Compound & System & Method & Remark & ¹⁷O quadrupole coupling C_Q (eQV_zz/h) [MHz] & Quadrupole asymmetry parameter η \\
\hline
amorphous form of InGaZnO$_{4}$ & O atom (bonded to 1 In and 3 Zn; 3.53 Å from the defect) at an O vacancy holding one H (charge -1; as H on metal; the missing O was bonded to 3 In and 1 Zn; nearest metals Zn at 1.6 Å, In at 2.0 Å, In at 2.3 Å, In at 2.5 Å and Ga at 3.6 Å) & r²SCAN & such values missed their lab check; a learned potential made the glass; metals trap two of the electrons, and in HSE06 such forms are almost never as stable as charge +1 & 3.11 & 0.61 \\